When PtCa3Sr (C2) is calculated with r2SCAN meta-GGA, the Vzz(Sr) is -4.24 ×10²¹ V/m², the Sr quadrupolar asymmetry parameter ηQ is 0.39, the absolute value of eQV_zz/h at the strontium nucleus is 31.2 MHz and the max. NQR freq. (Sr) is 5.14 MHz.